[r²SCAN] CsRb₂K₂ReO₆ (space group C2/m, monoclinic): enthalpy of formation = -1.8 eV per atom
[r²SCAN] Ca3Ir4Ge4 (space group I-43m): reflectivity for light of wavelength 450 nm = 34 %, reflectivity for light of wavelength 550 nm = 37 %, reflectivity for light of wavelength 633 nm = 38 %, reflectivity for light of wavelength 650 nm = 39 %
[r²SCAN] Ba₂PbNpO₆ (space group C2/m, monoclinic): Np spin moment magnitude (with SOC) = 0.97 Bohr magnetons
[r2SCAN+rVV10] C₃H₅AgOS₂ (space group P2₁/c, monoclinic): EFG V_zz (Ag) = 10.7 ×10²¹ V/m², asymmetry parameter η of the Ag EFG tensor = 0.38, EFG V_zz (O) = 16.0 ×10²¹ V/m², asymmetry parameter η of the O EFG tensor = 0.38, magnitude of e²qQ/h at the O site = 9.93 MHz, highest ν_NQR(O) = 2.90 MHz